According to r2SCAN+rVV10//rev-vdW-DF2, atomic Rh adsorbed on Rh(111) precovered with 15.9 Si per nm² (1.01 nm² cell) (remark: the same calculation in rev-vdW-DF2 missed its lab check on clean surfaces; the slab's lower magnetic state isn't used) has an E_f vs. bulk Rh of -0.60 eV and a shift in adsorption energy vs. the clean surface (positive if weaker) of -2.21 eV.

According to HSE06 (relaxed in HSE06), a substitutional chlorine impurity (Cl_O) in low-density (4.75 g cm⁻³) amorphous InGaZnO4 (O site with Ga, Zn and In neighbors at 1.83, 2.00 and 2.06 Å in the pristine host, Fermi level at the CBM, relative to ½Cl2 and ½O2) (remark: a learned potential made the glass; not checked against measurements; one site in one model; the ion has left its site, so it's more like an interstitial near a neutral vacancy) has a formation energy of the defect in the -1 charge state of 2.21 eV.

At the rev-vdW-DF2 level, CHCHCHCHCH adsorbed on Ru(0001) (remark: this method missed its lab check) shows a formation energy w.r.t. CH4(g) + H2(g) of 3.45 eV.

According to optB88-vdW//rev-vdW-DF2, MoN(CO)2 adsorbed on Mo(110) (remark: the same calculation in rev-vdW-DF2 missed its lab check) has a reaction energy of formation from solid molybdenum and the gases CH4, H2O, NH3 and H2 of 0.68 eV.